First-principles data

Within scalar-relativistic r2SCAN, the Mg–K pair (neutral atoms, isolated) (lowest electronic state found, positive if the K end is positive) is found to have a μ(R = 0.4 Å) of 0.75 D, a μ(R = 0.45 Å) of 0.15 D, a μ(R = 0.5 Å) of -0.42 D, a μ(R = 0.6 Å) of -0.23 D, a μ(R = 0.7 Å) of 3.24 D and a μ(R = 0.8 Å) of 3.41 D.
Within PBE0-D3(BJ), gaseous InMe2(OCH2CF3) is found to have a μ of 3.35 D, an energy of the highest occupied molecular orbital of -7.46 eV, a calculated HOMO-LUMO energy gap of 6.53 eV, a vibrational zero-point energy of 309.6 kJ/mol, a standard molar entropy at 298 K of 476 J/(mol K) and a harmonic wavenumber of the most intense infrared absorption of 1200 cm⁻¹.
gaseous HONO (name: nitrous acid) was studied in ωB97M-V without VV10//ωB97X-D3(BJ), where its molecular dipole moment equals 1.52 D and its rotationally averaged electronic polarisability in the static limit equals 3.02 Å^3.
Within ωB97M-V without VV10//ωB97X-D3(BJ), gaseous SeBr(NH2) (name: amidobromoselenium) is found to have a molecular dipole moment of 1.83 D.
gaseous In(tBu)3 (name: tris(tert-butyl)indium) was studied in ωB97M-V without VV10//ωB97X-D3(BJ), where its molecular dipole moment equals 0.16 D.
Within PBE0-D3(BJ), gaseous Mo(CO)5(N2) is found to have a μ of 1.50 D, an energy of the highest occupied molecular orbital of -7.02 eV, a calculated HOMO-LUMO energy gap of 4.97 eV, a vibrational zero-point energy of 130.8 kJ/mol, a standard molar entropy at 298 K of 489 J/(mol K) and a harmonic wavenumber of the most intense infrared absorption of 2086 cm⁻¹.
gaseous Rh(acac)(NH2)2 (acac: acetylacetonate) was studied in ωB97X-D3(BJ), where its molecular dipole moment equals 1.07 D.
Within ωB97M-V without VV10//ωB97X-D3(BJ), gaseous InPhCl2 (name: dichloro(phenyl)indium) is found to have a molecular dipole moment of 4.15 D.